DFT results

formula; symmetry; case; method; theoretical band gap [eV]; measured
orthorhombic Mg2O3Zn; Immm; biaxial ε∥ = -1%, (010) plane; PBE+D3; 2.82; -
rhombohedral Mg3PbS4; R3m; external pressure of 4 GPa; BLYP; 1.50; -
cubic BaZrO3; Pm-3m; -1.5% biaxial strain in the (001) plane; LDA; 3.09; unstrained BaZrO3 (cubic perovskite, Pm-3m): band gap 5.3 eV
orthorhombic HfMoO5; Pmn2_1; external pressure of 4 GPa; GGA-PBEsol; 0.70; -